First-principles data

ordered Cd0.875Hg0.125S0.75Te0.25 in P3m1, neutral native Cd interstitial, 48 atoms per supercell, pure elements as reference by PET-OMat-S (machine-learned potential) → defect formation enthalpy ΔHf 1.32 eV
Ta4Ir in I4/m, (1 0 1)-oriented surface, 9.0 Å thick film by r²SCAN → γ_surf 3.09 J/m²